DFT results

Q: What does PET-OMat-S+D3(BJ) (machine-learned potential) give for Ta3NbO10 [P1, No. 1] (uniaxial strain ε = +1.5% along [100])?
A: The volume is 12.2 Å³/atom.

Task: estimate the WC result for CaAgTe2 [P4/mmm, No. 123].
Answer: volume 27.7 Å³/atom

Q: What does r2SCAN+rVV10 give for Sn3Ge3Cl16 [P1] (+4.5% uniaxial strain along [100])?
A: The volume is 26.8 Å³/atom.

Task: estimate the r2SCAN result for Rh3Pt4 [Immm, No. 71].
Answer: volume 14.7 Å³/atom